compound, symmetry, case, functional, maximum spin magnetic moment on a single atom [Bohr magnetons], largest absolute orbital contribution to an atom's magnetic moment [Bohr magnetons]
LuGdO3, "P6_3/mmc, no. 194", using the GdScO3 cell parameters, PBEsol+SOC, 6.719, 0.020